Calculated properties

formula & functional & remark & additive-assisted fraction of the nitride etch rate & log₁₀ of the selectivity S for nitride \\
\hline
HF + CF₃COOH (T = 180 °C, p = 3000 Pa) & B3LYP-D3(BJ) saddle energies with OrbMol vibrations in Eyring rates & the pressure is the additive's, beside 1,000 Pa of HF & 0.99 & 6.24 \\